Simulation summary

Nb5Fe [C2/m] by r2SCAN => bulk modulus 167 GPa
MgLaRhSi2 [No. 119], (100) surface plane, 6.2 Å thick film by PET-OMat-S (machine-learned potential) => surface energy 1.30 J/m²
Hf2TiGeO8 [No. 10], neutral fluorine interstitial, 24-site supercell by PBEsol => net spin moment of the cell 1 μB, largest spin moment on one atom 0.304 μB
Hf4ZnGa [No. 124], silicon dopant on a gallium site, 1/4 substitution by r2SCAN+SOC => density of states within about 0.4 eV of the Fermi level 0.975 states/eV per atom
TlCu2InCl6 [No. 148], cadmium dopant on an indium site, 1/4 substitution by r2SCAN => net spin moment of the cell 1 μB, largest spin moment on one atom 0.123 μB
Co3Cu4 [No. 160] by MACE-MPA-0 (machine-learned potential) => shear modulus (Hill average) 66.07 GPa, Young's modulus (Hill average) 173.3 GPa, elastic constant C11 278.0 GPa, elastic constant C12 116.9 GPa, elastic constant C13 78.66 GPa, elastic constant C33 276.3 GPa
CaCo2As2 [No. 139], (101) surface plane, 7.4 Å thick film by PBEsol => magnetic moment 0.00 μB per atom
RbAlSbH [No. 160], neutral missing antimony atom, 32-site supercell by PBEsol (remark: doubtful: the moment doesn't fit the electron count, so bands are partly filled on this k-mesh) => net spin moment of the cell 0.556 μB, largest spin moment on one atom 0.015 μB
ordered PdSnTe2.5Se1.5 [No. 1] by MS-B86bl (remark: doubtful: it includes the strain energy of another functional's geometry) => energy of mixing from PdSnSe4 and PdSnTe4 in the P21/c structure 14.63 meV/atom
In3PAs2 [No. 156], neutral missing indium atom (site 6 of 6), 48-site supercell by LDA (remark: doubtful: the moment doesn't fit the electron count, so bands are partly filled on this k-mesh) => net spin moment of the cell 0.556 μB, largest spin moment on one atom 0.068 μB
IrNiSi4 [No. 166], (11-20) surface plane, 7.8 Å thick film by PBEsol => surface energy 1.52 J/m²
ordered Sc3Mg0.5Zn0.5O [No. 225] by r2SCAN => volume 17.2 Å³ per atom
Cs3CoCl5 [No. 140], neutral lithium interstitial, 36-site supercell by r2SCAN+rVV10 => net spin moment of the cell 11 μB, largest spin moment on one atom 2.514 μB
SrLaAuGe [No. 216], (110) surface plane, 10.6 Å thick film by PET-OMat-S (machine-learned potential) => surface energy 0.54 J/m²
ordered K2CuAs0.5Sb0.5 [No. 38], neutral native potassium interstitial, 32-site supercell by HSE06 => calculated widest gap near the Fermi level 1.402 eV, calculated gap between filled and empty levels 0.000 eV
wurtzite-stannite Cu2HgGeS4, chlorine dopant on a sulfur site (site 3 of 3), 1/16 substitution by r2SCAN => lattice constant a 7.749 Å, lattice constant b 6.600 Å, lattice constant c 6.332 Å, mean distance from the doped site to its 4 nearest neighbours 2.609 Å, change in volume per atom 1.694 %